Simulation summary

When ZnCdSn2Sb4 (space group I-4) is calculated with rev-vdW-DF2, the formation energy is -0.01 eV/atom.

We ran DFT (PBEsol) on V4NiPd intermetallic (space group #65) and found that its formation energy is -0.16 eV/atom.

When HfLu2Au (space group P4/mmm) is calculated with r2SCAN meta-GGA, the formation energy is -0.39 eV/atom.

When TiMoPtAl5 intermetallic (space group #25) is calculated with AM05, the formation energy is -0.49 eV/atom.

We ran DFT (PBEsol) on the lithium lutetium ruthenium hydride LiLuRuH6 (space group #216) and found that its formation energy is -0.59 eV/atom.

When the magnesium cadmium zinc oxide Mg2CdZn2O5 (space group #160) is calculated with DFT (PBEsol), the formation energy is -1.81 eV/atom.

We ran r2SCAN meta-GGA on the yttrium indium tungsten oxide YInW2O8 (space group #164) and found that its formation energy is -2.49 eV/atom.

We ran DFT (PBEsol) on the strontium copper germanide Sr2CuGe (space group #38) and found that its formation energy is -0.34 eV/atom.

When TaCo4Al5 intermetallic (space group #123) is calculated with r2SCAN+rVV10 (remark: doubtful: it includes the strain energy of another functional's geometry), the formation energy is -0.51 eV/atom.

We ran r2SCAN+SOC on LaHfPd2 intermetallic (space group #123) and found that its formation energy is -0.70 eV/atom.

We ran HSE06 hybrid DFT on Ga3B2As4Sb (space group #44) and found that its formation energy is -0.08 eV/atom.

We ran MACE-MPA-0 (machine-learned potential) on Mg2Cu2Al intermetallic (space group #71) and found that its formation energy is -0.16 eV/atom.

When As4O5 (space group #11) is calculated with PBEsol+D3(BJ) (remark: doubtful: it includes the strain energy of another functional's geometry), the formation energy is -1.06 eV/atom.

When the indium gallium aluminum phosphide In2GaAlP4 (space group #6) is calculated with DFT (PBEsol), the formation energy is -0.32 eV/atom.

We ran HSE06 hybrid DFT on Zn6SeO5 (space group #157) (remark: doubtful: it includes the strain energy of another functional's geometry) and found that its formation energy is -1.37 eV/atom.

When CaSc2Au3 intermetallic (space group #123) is calculated with SCAN+rVV10, the formation energy is -1.04 eV/atom.

We ran rMS-RPBEl on CsGaPH (space group #156) and found that its formation energy is -0.29 eV/atom.

When CdPb3S3Se (space group #160) is calculated with HSE06 hybrid DFT, the formation energy is -0.58 eV/atom.

When HfPtGa2 intermetallic (space group #63) is calculated with MACE-MPA-0 (machine-learned potential), the formation energy is -0.72 eV/atom.

We ran r2SCAN+rVV10 on Zr6Ti4MgAg intermetallic (space group #139) and found that its formation energy is 0.02 eV/atom.

We ran WC on the rubidium magnesium gold telluride RbMgAuTe2 (space group #67) and found that its formation energy is -0.70 eV/atom.

When Ta2NbRu intermetallic (space group #225) is calculated with SevenNet-0 (machine-learned potential), the formation energy is -0.23 eV/atom.

We ran LAK on Cd2Zn2S3Se (space group #38) (remark: doubtful: it includes the strain energy of another functional's geometry) and found that its formation energy is -0.96 eV/atom.

We ran DFT (PBEsol) on the barium zirconium oxide BaZrO3 (space group #65) and found that its formation energy is -3.28 eV/atom. Experimentally, BaZrO3 (Pm-3m) has a formation enthalpy of -1779.5 kJ/mol (298 K).

When MoAl2 intermetallic (space group #65) is calculated with LAK (remark: doubtful: it includes the strain energy of another functional's geometry), the formation energy is -0.23 eV/atom.

When BaZnSiGe2 (space group #107) is calculated with PET-OMat-S (machine-learned potential), the formation energy is -0.29 eV/atom.

We ran MACE-MPA-0 (machine-learned potential) on PdCu6Zn (space group P4/mmm) and found that its formation energy is -0.08 eV/atom.

We ran HSE06 hybrid DFT on GaAl4P4Sb (space group #160) (remark: doubtful: it includes the strain energy of another functional's geometry) and found that its formation energy is -0.55 eV/atom.

We ran SCAN on MgHfIrIn intermetallic (space group #216) and found that its formation energy is -0.52 eV/atom.

We ran r2SCAN meta-GGA on Be4Mg3Se2Te5 (space group #160) and found that its formation energy is -0.74 eV/atom.

We ran SCAN on ordered TaSi0.5Ge1.5 (space group #8) (remark: doubtful: it includes the strain energy of another functional's geometry) and found that its formation energy is -0.23 eV/atom.

We ran rMS-RPBEl on TiIrZnCu (space group F-43m) and found that its formation energy is -0.28 eV/atom.